[LDA] ordered MgTe0.75Se0.25 [#215]: alloy formation enthalpy from the F-43m parent compounds MgTe and MgSe = 12.11 meV per atom
[HSE] ordered MgTe0.25Se0.75 [#215] (remark: doubtful: it includes the strain energy of another functional's geometry): alloy formation enthalpy from the F-43m parent compounds MgTe and MgSe = 17.78 meV per atom